Computed values

GaBAs2 (P3m1), -1.2% biaxial strain in the (0001) plane | DFT-PBEsol | mean atomic volume 17.6 Å³/atom
W<sub>4</sub>S<sub>3</sub>Se<sub>5</sub> (P3m1, #156) | rVV10 (remark: without LO-TO splitting) | top zone-centre optical mode 395 cm-1
LaY<sub>2</sub>In (P4/mmm, #123) | DFT-PBEsol | B<sub>0</sub> 42 GPa
TiCu<sub>2</sub>Zn (F-43m, #216) | DFT-r2SCAN | density of electronic states g(E) within roughly 0.2 eV on either side of the Fermi level 0.409 states/eV per atom | mean carrier speed at the Fermi energy 4.013 10⁵ m/s | Drude plasma energy ħω_p averaged over directions 3.767 eV | orientationally averaged ρλ figure of merit 14.77 10⁻¹⁶ Ω m²
MgGeN2 (P3m1) | PET-OMAD-S (machine-learned potential) | Hill-averaged shear modulus G<sub>H</sub> 65.02 GPa | E<sub>Hill</sub> 168.3 GPa | elastic constant C<sub>11</sub> 235.3 GPa | elastic constant C<sub>12</sub> 109.6 GPa | elastic constant C<sub>13</sub> 57.16 GPa | elastic constant C<sub>33</sub> 307.4 GPa
SC16 gallium monoarsenide | DFT-PBEsol | relative energy vs. the sphalerite-type polymorph 122.4 meV per atom
Pb2Mg2SeSTe2 (Pm, #6) | PET-MAD-S 1.6 (machine-learned potential) | mean atomic volume 27.2 Å³/atom
silver aluminum ditelluride (AgAlTe<sub>2</sub>) (I-42d, #122), at 2 GPa | DFT-r2SCAN | lowest optical phonon frequency at Γ (imaginary shown as negative) 27.44 cm-1 | lattice thermal conductivity (κ<sub>xx</sub> + κ<sub>yy</sub> + κ<sub>zz</sub>)/3 at 300 K 1.659 W m-1 K-1 | basal-plane (⊥ c) lattice thermal conductivity at T = 300 K 1.740 W m-1 K-1 | c-axis component of the lattice thermal conductivity tensor at 300 K 1.497 W m-1 K-1 | orientation-averaged phonon thermal conductivity at 300 K for isotopically pure material 1.667 W m-1 K-1
PdIn2 (R-3m), on the lattice of AgIn2 | DFT-HSE06 | theoretical band-gap energy 0.00 eV
Ti<sub>6</sub>Mn<sub>3</sub>TlIn<sub>2</sub> (Cmmm, #65) | DFT-PBEsol | lowest optical phonon frequency at Γ (imaginary shown as negative) 80.39 cm-1
Pd3MgO6 (Cmmm) | DFT-r2SCAN (remark: without LO-TO splitting) | top zone-centre optical mode 729 cm-1
AuCu<sub>3</sub>Hg<sub>4</sub> (P4/mmm, #123), same cell size and shape as AuCu<sub>3</sub>Zn<sub>4</sub> | DFT-PBEsol (remark: without LO-TO splitting) | top zone-centre optical mode 277 cm-1
GeSi7 (P3m1), -1% biaxial strain in the (10-10) plane | DFT-HSE06 | theoretical band-gap energy 0.80 eV
Zr<sub>3</sub>Ga (Pm-3n, #223), same cell size and shape as Ti<sub>3</sub>Ga | SG4 | density of electronic states g(E) within roughly 0.2 eV on either side of the Fermi level 0.931 states/eV per atom
InGaBi2S2 (Cm), +1.12% shear strain between [001] and [010] | HSE06+D3(BJ) | theoretical band-gap energy 0.76 eV
HfTiNb2Ge2 (I4mm) | DFT-HSE06 | B<sub>0</sub> 156 GPa